With HISS, we obtain for SrCuNiF6 (C2) a computed band gap of 5.85 eV.